Computed values

compound	space group	system	method	remark	result
Ru(dmpd) adsorbed on Ru(10-11)	-	dmpd: 2,4-dimethylpentadienyl	rev-vdW-DF2	-	nearest-neighbour distance from adsorbate Ru to surface Ru 2.33 angstrom; nearest surface Ru distance from adsorbate C 2.19 angstrom; nearest surface Ru distance from adsorbate H 2.00 angstrom; intra-adsorbate C–H bond length 1.14 angstrom; longest C-C bond length in the adsorbate 1.52 angstrom; intra-adsorbate Ru–C bond length 2.08 angstrom
α-quartz SiO₂	P3₂21, No. 154	Fᵢ–Ge_Si pair, charge 0, spin 1/2, about C1 symmetry, nucleus: Si with 4 O at 1.61 to 1.62 Å, 4.29 Å from the atom with the most spin	PBEsol on HSE06 geometries	HSE06, which gave the structure, may spread the hole too far	net unpaired spin inside the atomic Voronoi polyhedron 0.000 electrons
two-atom system of uncharged Hg and Bi in free space	-	lowest electronic state found, unrestricted calculation	scalar-relativistic r2SCAN	-	⟨S²⟩(R = 1 Å) 0.75; ⟨S²⟩(R = 1.1 Å) 0.75; ⟨S²⟩(R = 1.2 Å) 0.75; ⟨S²⟩(R = 1.3 Å) 0.76; ⟨S²⟩(R = 1.4 Å) 0.75; ⟨S²⟩(R = 1.5 Å) 0.75
Heusler InNi₂Sc	-	-	PBEsol + Boltzmann transport	the same calculation in r2SCAN missed its lab check	λ_mfp at 295 K, from ρλ/ρ_e-ph 6.52 nm; current-weighted average mean free path of electrons at 295 K 7.07 nm
rhodium boride (Rh₅B₄)	P6₃/mmc, No. 194	r2SCAN-optimized geometry	DFT-r2SCAN	-	⟨v_F⟩ 4.39 ×10⁵ m/s
Cu substituting for Al at the Σ3 (112)[1-10] symmetric tilt grain boundary in CsCl-type IrAl	-	most stable site, one solute atom per 0.88 nm²	DFT-r2SCAN	-	nearest Al neighbor distance of the Cu solute 2.44 angstrom; nearest Ir neighbor distance of the Cu solute 2.60 angstrom; q_Bader of the Cu solute 0.07 e; Voronoi polyhedral volume of the Cu solute atom 14.1 Å3
amorphous Al₂O₃ with 7.2 OH/nm²	-	reaction [C4H4N]* + MoO2Cl2 → Cl* + [C4H4N]MoO2Cl at a full inhibitor layer of pyrrole (bound by pyrrole + OH* → C4H4N* + H2O; 2.7 per nm²), less one molecule per cell,, 1.11 nm² supercell	rev-vdW-DF2//r2SCAN+rVV10	not checked against measurements; one patch of a glass that a learned potential made; the slab has a lower form	ΔE_rxn (separated reactants → adsorbed products) 0.11 eV; reaction energy between isolated reactants and isolated products 0.30 eV
amorphous Si3N4 with 4.3 NH2 and 4.3 NH per nm²	-	reaction N-H* + Ru(EtCp)2 → N-Ru(EtCp)* + EtCpH (Ru(EtCp)2 = bis(ethylcyclopentadienyl)ruthenium) at a full inhibitor layer of benzotriazole (bound by benzotriazole + NH2* → C6H4N3* + NH3; 3.4 per nm²), 1.16 nm² cell, gas at 10 Pa	transition-state theory on HSE06-D3(BJ)//r2SCAN+rVV10	not checked against measurements; a structure isn't fully relaxed; from a constrained structure, not a true saddle; its edge-sharing tetrahedra may be unusually reactive; one patch of a glass that a learned potential made; the final products' energy is unknown; the slab has a lower form; with estimated vibrations	base-10 logarithm of the per-site net rate in s⁻¹ at 150 °C, assuming no competing reactions -73.1; base-10 logarithm of the per-site net rate in s⁻¹ at 250 °C, assuming no competing reactions -59.4; base-10 logarithm of the per-site net rate in s⁻¹ at 350 °C, assuming no competing reactions -50.1
clean (110) surface of tungsten	-	reaction C5H13O2Si* + H2O → C5H14O2Si + OH* at a full inhibitor layer of trimethoxy(propyl)silane (bound by Si(nPr)(OMe)3 → SiC5H13O2* + CH2O* + ½ H2; 2.0 per nm²), A = 1.48 nm², P = 10 Pa	transition-state theory on rev-vdW-DF2//r2SCAN+rVV10	r2SCAN+rVV10 missed its lab check on layers' densities and losses; a higher saddle may lie on the way; the reference surface relaxed to a lower form	Arrhenius activation energy of the reaction from the adsorbed state at 250 °C 0.15 eV; common logarithm of the forward reaction rate coefficient (per second, from the adsorbed state) at 250 °C 12.0; log10 of the reaction probability per impingement at T = 250 °C -3.3
amorphous In-Ga-Zn oxide (In:Ga:Zn = 2:3:1)	-	Ga atom (bonded to 4 O; 3.43 Å from the defect) at an O vacancy holding one H (charge +1; as H on metal; the missing O was bonded to 1 In, 2 Ga and 1 Zn; nearest metals Ga at 2.0 Å, Ga at 2.2 Å, Zn at 2.2 Å, In at 2.6 Å and Ga at 2.9 Å)	LAK on r2SCAN geometries	such values missed their lab check; a learned potential made the glass; includes a lasting rearrangement of the glass; the sign means little, as η is near 1	gallium-71 quadrupolar coupling C_Q 12.0 MHz
gaseous AgCl(PMe3)	-	name: chloro(trimethylphosphine)silver	ωB97X-D3(BJ)	-	Ag Hirshfeld charge 0.19 e; Cl Hirshfeld charge -0.48 e; Hirshfeld charge on the trimethylphosphine ligand 0.29 e
clean (110) surface of molybdenum	-	reaction MoO2Cl2 → MoO2Cl2* (between the inhibitors) at a full inhibitor layer of pivalic acid (bound by tBuCOOH → C5H9O* + O* + ½ H2; 2.6 per nm²), A = 1.54 nm², P = 10 Pa	transition-state theory on rev-vdW-DF2//r2SCAN+rVV10	not checked against measurements; from a constrained structure, not a true saddle; the inhibitors move aside, over an unknown barrier; the top may be a constrained point on the way into the layer; with estimated vibrations	common logarithm of the forward reaction rate coefficient (per second, from the adsorbed state) at 400 °C 8.8
interstitial H near the interfaces of the Si(001)/SiO₂/HfO₂ stack	-	depth 1.0 Å in Si at interface 1 (top (001) Si face against SiO₂), bonded to 2 Si in charge state +1 and to 1 Si in charge state -1	TASK	one site in one model; shallow levels aren't counted; probably a metastable form; its depth differs with its charge	equilibrium trap charge state with E_F at E_v of Si 1 e; thermodynamically stable charge state for E_F at the Si CBM -1 e
4-formula-unit SrTiO₃ perovskite supercell with 1 Hf substituted for Ti	-	(001)-oriented film under -1% epitaxial strain, P1 symmetry, pseudocubic axes a ≤ b, monodomain at 0 K and fixed strain	DFT-PBEsol	the same calculation in r2SCAN+rVV10 missed its lab check; functionals give different space groups; for one orientation of the dopants; the cell is polar, so this may be a frozen ferroelectric's response; omits the quantum motion that keeps real SrTiO3 non-polar	smallest eigenvalue of the static dielectric tensor 44.9; intermediate principal static dielectric constant 375; maximum static dielectric eigenvalue ε_max 424
unsupported 6-cation-layer Hf₀.₅Zr₀.₅O₂ (110) slab cleaved from the tetragonal P42/nmc phase	-	indices based on a 3.6 × 3.6 × 5.2 Å unit cell, alternating Hf/Zr layers, 1 NH substituted for O per 26 Å² on each side	HSE06 on r2SCAN+rVV10 geometries	not checked against measurements; it may have no barrier to the lower form; sensitive to the arrangement of H; only metastable	magnitude of the vacuum-level step across the film 0.01 eV; IP − IP_bare (each from the bulk valence band edge and averaged over both faces) -1.17 eV
surface decomposition of CH₃CH* to CH₂CH* + H* on the Si termination of NbSi₂(101̄2)	-	-	r2SCAN+rVV10//rev-vdW-DF2	the same calculation in rev-vdW-DF2 missed its lab check	forward barrier E_a,fwd, referenced to the adsorbed reactant 0.52 eV
Ag-Sc-Al compound Ag₂ScAl	Fm3̄m, No. 225	-	RPBE	not checked against measurements	λ 0.347; transport lambda from the Eliashberg transport spectral function, 2∫α²_trF(ω)/ω dω 0.374; logarithmic mean phonon energy, ω_log 10.9 meV
slab model of the orthorhombic Pca21 HfO₂ (001) surface (free-standing, 12 cation layers)	-	c-axis polarization, per 26 Å² cell: 1 extra F⁻ on the positive side, 1 F in place of O on the negative side	r2SCAN+rVV10	the same calculation in HSE06 missed its lab check; the k-mesh can miss a band edge	IP (bulk VBM, P⁺ surface) 7.00 eV; IP (bulk VBM, P⁻ surface) 7.38 eV
gas-phase dissociative electron attachment e⁻ + SnMe2 → SnMe⁻ + CH3	-	-	PBE0-D3(BJ)//ωB97X-D3(BJ)	not checked against measurements	thermodynamic threshold energy at 0 K 1.36 eV
oxygen vacancy near the a-SiO₂/a-InGaZnO₄ interface (model 2)	-	layer: amorphous InGaZnO₄, distance from interface 1: 2.3 Å, bonded atoms: 1 Ga + 1 In + 1 Zn, Fermi level: VBM of a-InGaZnO₄, reference: O₂ molecules	HISS	one site in one model; not checked against measurements	formation energy (q = +1) 2.02 eV
the gas-phase protolysis WF6 + HCl → WClF5 + HF	-	-	CCSD(T)//ωB97X-D3(BJ)	the same calculation in ωB97M-V missed its lab check on transition metals' reaction enthalpies	ΔH of reaction at 298 K 37.4 kJ/mol
subsurface O interstitial in RhAl(110) (Al/Rh termination)	-	O coverage 10.6 atoms/nm² (8 per cell), most weakly bound atom at its most stable subsurface site within 2.15 Å of the surface, the rest staying adsorbed	rev-vdW-DF2	the layer reconstructs the surface, and other reconstructions may be lower; a whole plane shifted sideways, so it may depend on the slab's size; metastable, as a structure with another adatom moved lies lower	O height above the topmost atoms of the clean surface -0.98 angstrom; shortest O–Al distance 1.87 angstrom; shortest O–Rh distance 2.12 angstrom; shortest distance from this oxygen atom to another oxygen atom of the layer 2.62 angstrom; QTAIM charge of O -1.49 e
bare TiN(100) slab	-	MoF6 adsorbed on a full inhibitor layer of acetylacetone (enol) (bound by Hacac → C5H7O2* + ½ H2; 3.4 per nm²), less one molecule per cell,, 1.78 nm² supercell	transition-state theory on optB88-vdW//r2SCAN+rVV10	not checked against measurements; with estimated vibrations	k_B T² d ln k_des/dT for molecular desorption at 400 °C 3.62 eV; log10 of the rate coefficient for molecular desorption in s⁻¹ at 250 °C -17.1; log10 of the rate coefficient for molecular desorption in s⁻¹ at 400 °C -9.3; log10 of the rate coefficient for molecular desorption in s⁻¹ at 550 °C -4.4
tungsten silicide (WSi₂)	I4/mmm, No. 139	isolated [100] nanowire with a diameter of 1.26 nm, made, modeled as a periodic W₁₀Si₂₀ cell of 30 atoms	DFT-r2SCAN	not checked against measurements	energy per atom relative to the bulk crystal at 0 K 0.690 eV/atom; excess energy per unit nominal surface area at 0 K 2.60 J/m^2
diamond-cubic Ge	-	V_Ge–Sb_Ge pair, spin-polarized, total moment 2 μB at charge state -1 and 1 μB at charge state -2	DFT-HSE06	the spin is unsure; depends on the cell's size	mass-weighted displacement ΔQ between charge states -1 and -2 2.06 amu^½ Å; largest atom displacement on changing charge state, -1/-2 0.09 angstrom
Si at the coincidence interface of Ir(111) with two sheets of graphene	-	one solute atom per 0.83 nm², matched at 13:16 surface cells, rotated by 13.9°, graphene strained by -0.5% and -0.5%	rev-vdW-DF2	the same calculation in r2SCAN missed its lab check; an idealized interface, with no sites tried inside the graphene	Rice-Wang strengthening energy per solute atom (negative if embrittling) with the solute on the graphene fracture surface 5.04 eV
decomposition of surface-bound BH₃ to surface-bound BH₂ and H on Rh(111) with 4.0 coadsorbed Cl atoms per nm²	-	surface cell area 1.01 nm²	harmonic transition-state theory on rev-vdW-DF2	this method missed its lab check on clean surfaces' barriers; any barrier to entering the layer is left out	base-10 logarithm of the reaction probability per incident gas molecule at 300 °C, if not blocked by the layer 0.0
clean (110) surface of RuAl	-	C atom (in C5H16NSi2; bonded to 3 H and Si; one of 5 alike) of reacted SiMe3(NHSiMe3) (split into C5H16NSi2 (on Ru) and CH3 (on Ru)), adsorbed at an areal density of 1.00/nm²	r2SCAN+rVV10	other products may be lower	C-H bond distance 1.09 angstrom; C-Si bond distance 1.87 angstrom; height h above the top non-H atom of the adsorbate-free slab 3.5 angstrom
a-InGaZnO₄ (low density, 5.53 g/cc)	-	O atom (neighbours Zn at 1.91 Å (which has 4 O), In at 2.04 Å (4 O), In at 2.09 Å (4 O); 1.81 Å from the defect) at an O vacancy (charge +1; the missing O was bonded to 3 In and 1 Zn; nearest metals In at 1.9 Å, Zn at 2.2 Å, In at 2.5 Å, In at 2.8 Å and In at 2.9 Å)	DFT-r2SCAN	not checked against measurements; a learned potential made the glass; this form is never the stable one in HSE06	¹⁷O Fermi contact term -81.0 MHz; principal ¹⁷O HFCC (smallest in magnitude) -72.0 MHz; oxygen-17 principal hyperfine parameter A of intermediate magnitude -72.0 MHz; ¹⁷O HFC tensor principal value of greatest magnitude -99.0 MHz
gallium zinc oxide (amorphous, 2 Ga per 1 Zn)	-	O atom (bonded to 2 Ga and 1 Zn at 1.86 to 2.06 Å), defect-free, melt-quenched sample 1	r2SCAN with semicore states	such values missed their lab check; a learned potential made the glass	¹⁷O QCC (C_Q) 5.16 MHz
the reaction Mo((CH3)3CN)2(N(CH3)2)2(NH3)* → Mo((CH3)3CN)2(N(CH3)2)(NH3)* + N(CH3)2* on Mo/N-terminated β-Mo2N(001)	-	-	rev-vdW-DF2	this method puts whole depositions too far uphill; the program warned about an electronic state	reaction energy for separately adsorbed reactants and products -0.38 eV
gas-phase insertion Ti(N(CH3)2)2Cl2 + SiH2 → Ti(N(CH3)2)2(SiH2Cl)Cl	-	-	ωB97M-V//ωB97X-D3(BJ)	this method missed its lab check on transition metals' reaction enthalpies	ΔH of reaction at 298 K -147.1 kJ/mol; reaction free energy ΔG at 100 °C and 1 bar -87.5 kJ/mol; reaction free energy ΔG at 200 °C and 1 bar -70.6 kJ/mol; reaction free energy ΔG at 300 °C and 1 bar -53.8 kJ/mol; reaction free energy ΔG at 400 °C and 1 bar -37.0 kJ/mol